TaSn2S6 (tantalum tin sulfide) (space group C2/m), 2D sheet, 2 layers / DFT (LDA) (remark: doubtful) / electron work function 5.7 eV
CoTeBr (space group Pmmn), neutral Br-on-Te antisite, 24-atom cell / BEEF-vdW / density of states within about 0.4 eV of the Fermi energy 0.726 states/eV per atom / spin polarisation of the electronic states near the Fermi level -12.47 % / net spin magnetisation per cell 1.409 Bohr magnetons / largest on-site spin moment 0.530 Bohr magnetons
ordered GeS0.5Se0.25Te0.25(11-20) (space group R3m), 7.8 Å film / DFT (r2SCAN) / surface energy per unit area 0.2 J/m^2
MgIn2Ga intermetallic (space group I-4m2), (110)-oriented surface, 4.4 Å film / DFT (r2SCAN) / surface energy per unit area 0.6 J/m^2
Sn4GeSe10 (space group P-3m1), neutral Li interstitial, 45-atom cell / rVV10 / density of states within about 0.4 eV of the Fermi energy 0.284 states/eV per atom
ordered Sn0.125Si0.875C (space group Fmm2) / PET-OMat-S (machine-learned potential) / Voigt–Reuss–Hill shear modulus 163.1 GPa / polycrystalline Young's modulus (Hill) 381.3 GPa / Voigt-Reuss-Hill Poisson ratio ν_VRH 0.169 / empirically estimated Vickers hardness 24.62 GPa
Ti3MoRh2 (space group P-3m1) / DFT-PBEsol (remark: without LO-TO splitting) / highest phonon wavenumber at q = 0 (without LO–TO splitting) 275 cm^-1
ordered Ga0.875Al0.125P0.25As0.75 (space group R3m), germanium substitutional on gallium (site 6 of 7), 1 in 21 / hybrid DFT (HSE06) / computed largest gap near E_F 1.253 eV / computed energy gap between occupied and unoccupied states 0.000 eV
NbMo3As6 (niobium molybdenum arsenide) (space group Cm), neutral niobium-on-arsenic antisite defect (site 6 of 6), 30-atom cell / TM / density of states within about 0.4 eV of the Fermi energy 0.471 states/eV per atom
NbRh2Al (space group P4/mmm), (110) surface, 8.1 Å film / r2SCAN+rVV10 / computed E_gap 0.0 eV
ZnAcAsO(100) (space group P4/nmm), 6.2 Å film / DFT-PBEsol / electron affinity 3.0 eV
ordered Sn0.25Si0.75 (space group P-4m2), neutral tin self-interstitial, 32-atom cell, Si-rich / rSCAN (remark: doubtful: it includes the strain energy of another functional's geometry) / E_f 3.6 eV